According to PBE, CuPt-ordered Ga2PAs in R3m, No. 160 has a formation energy from the elements of -0.38 eV atom⁻¹.
According to PBE+U, Tl2CoSiO4 in Pc has a formation energy from the elements of -1.90 eV atom⁻¹.